Computed values

bare Ru(0001), surface Ru atom (bonded to 9 Ru, and to Cl of the adsorbate; level with the adsorbate-free surface's top heavy atom; one of 8 alike) beside the adsorbed product of the step MoCl4* → MoCl3* + Cl* (earlier: MoCl5 dissociates at its bond to Cl), coverage 0.99 per nm² by RPBE ΔSCF on r2SCAN+rVV10 geometries (remark: its lab check passed, but had no case like this; the product may have lower forms) => E_B(Ru 3d5/2) (E_F = 0, calibrated to one experimental line) 279.72 eV, ΔBE(Ru 3d5/2) vs. the substrate peak -0.27 eV
bare RuAl (110) substrate, surface Ru atom (bonded to 6 Al and 4 Ru, and to 2 C of the adsorbate; 0.1 Å above the adsorbate-free surface's top heavy atom; one of 2 alike) beside intact adsorbed benzotriazole, areal coverage of 1.00 per square nanometer by r2SCAN ΔSCF on r2SCAN+rVV10 geometries (remark: its lab check passed, but had no case like this; its calibration, in a metal, may not carry over) => E_B(Ru 3d5/2) (E_F = 0, calibrated to one experimental line) 278.94 eV